DFT results

Within rev-vdW-DF2, a neutral silicon-on-germanium antisite (site 6 of 8) in triclinic ordered Sn0.125Si0.375Ge0.5 [P1, no. 1] (32-atom supercell, elemental reference states) (remark: doubtful: it includes the strain energy of another functional's geometry) is found to have an E_form of 0.03 eV.
A neutral silver vacancy defect in monoclinic Na2AgCuO4 [Pm, no. 6] (biaxial ε_∥ = +0.5%, (100) plane in the ordered lattice's basis, cell size 32 atoms, μ_i at pure-element values) was studied in MACE-MPA-0 (machine-learned potential), where its E_form equals 2.56 eV.
A neutral Ir vacancy in IrO2 [P42/mnm] (24-atom cell, Ir-rich) was studied in BLYP (remark: doubtful: it includes the strain energy of another functional's geometry), where its E_form equals 3.03 eV.
A neutral sulfur vacancy defect (site 4 of 4) in trigonal MoSSe [P3m1, no. 156] (36-atom supercell, elemental reference states) was studied in LDA (remark: doubtful: it includes the strain energy of another functional's geometry), where its E_form equals 3.49 eV.
A neutral native hydrogen interstitial in orthorhombic HInO2 [Pmn2_1, no. 31] (32-atom supercell, elemental reference states) was studied in PBEsol, where its E_form equals 0.99 eV.
A neutral sulfur-on-palladium antisite in orthorhombic PdS2 (palladium-rich, 24 atoms/cell) was studied in LDA (remark: doubtful: it includes the strain energy of another functional's geometry), where its E_form equals 2.29 eV.
Within vdW-DF-cx, a neutral zirconium vacancy defect (site 2 of 2) in monoclinic ordered Hf0.2Zr0.8N [C2/m, no. 12] (30-atom supercell, elemental reference states) (remark: doubtful: it includes the strain energy of another functional's geometry) is found to have an E_form of 3.21 eV.
A neutral S vacancy (site 1 of 2) in NiPS3 [C2/m] (30-atom cell, from the pure elements) was studied in rev-vdW-DF2, where its E_form equals 1.18 eV.
Within vdW-DF-cx, a neutral lithium vacancy defect in orthorhombic LiAuO [Cmme, no. 67] (24-atom supercell, elemental reference states) (remark: doubtful: it includes the strain energy of another functional's geometry) is found to have an E_form of 3.41 eV.
A neutral germanium vacancy defect (site 5 of 5) in trigonal SnGe5 [P3m1, no. 156] (germanium-rich, 24 atoms/cell) was studied in PBE, where its E_form equals 1.36 eV.
A neutral selenium vacancy defect in tetragonal NaCuSe [P4/nmm, no. 129] (24-atom supercell, elemental reference states) was studied in PBE (remark: doubtful: it includes the strain energy of another functional's geometry), where its E_form equals 2.37 eV.
Within MACE-MPA-0 (machine-learned potential), a neutral O vacancy (next to 1 Cd and 3 Zn) in CdZnO2 [P3m1] (32-atom cell, from the pure elements) is found to have an E_form of 3.71 eV.